{"compound": "amorphous HfO2 with 6.7 OH per nm², carrying the product of O-H* + WF6 → O-WF5* + HF", "system": "H2 adsorbed, 1.19 nm² cell, gas at 10 Pa", "method": "transition-state theory on HSE06-D3(BJ)//r2SCAN+rVV10", "remark": "not checked against measurements; one patch of a glass that a learned potential made; the precursor's own reaction is doubtful", "log10 of the equilibrium fractional coverage by the intact molecule, ignoring reactions (250 °C)": -7.8}